At the optB88-vdW level, a neutral missing ruthenium atom in Ir1 Ru2 Si3 [P4/mmm] (relative to the pure elements, supercell of 24 atoms) (remark: doubtful: it includes the strain energy of another functional's geometry) shows a formation energy of 0.92 eV.